| Crystal | Space group | Case | Method | Remark | Result |
|---|---|---|---|---|---|
| α-Al2O3 | R-3c | Zr at the Al position next to Ge at the Al position, charge -1, spin 1/2, about C3 symmetry, nucleus: O with 4 Al at 1.86 to 1.98 Å, 3.03 Å from the atom with the most spin, mean of 3 alike | r2SCAN on HSE06 geometries | - | ¹⁷O quadrupolar coupling constant C_Q 2.16 MHz; net spin within the atom's Voronoi cell 0.027 electrons |
| m-O2Zr | - | F interstitial next to Nb at the Zr position, charge -2, spin 1, about C1 symmetry, nucleus: O with 2 Zr at 2.01 to 2.03 Å and 1 Nb at 2.10 Å, 2.1 Å from the atom with the most spin | HSE06 | the sign means little, as η is near 1 | ¹⁷O quadrupolar coupling constant C_Q 1.73 MHz; asymmetry parameter of the electric-field-gradient (EFG) tensor 0.96 |